Computed values

Within ωB97M-V/SMD//B3LYP-D4 with no outer waters, [MoF(OH)4(H2O)]− in water (distorted octahedral, triplet) is found to have a Wiberg bond order from Mo to F of 0.43, a lowest Wiberg bond order from Mo to hydroxide of 0.55, a highest Wiberg bond order from Mo to hydroxide of 0.82 and a Wiberg bond order from Mo to water of 0.21. Within ωB97M-V/SMD//B3LYP-D4 with no outer waters, aqueous [MoOF(OH)3]⁻ (distorted square pyramidal, doublet) is found to have a Wiberg bond order from Mo to F of 0.50, a Wiberg bond order from Mo to oxo of 1.75, a lowest Wiberg bond order from Mo to hydroxide of 0.67 and a highest Wiberg bond order from Mo to hydroxide of 0.69.